Calculated properties

1. α-quartz SiO2, Hf_Si–O_i, charge +2, spin 1, about C1 symmetry, nucleus: O with 2 Si at 1.62 Å, 2.78 Å from the atom with the most spin: HSE06 net p spin on the atom (in its PAW sphere) 0.011 electrons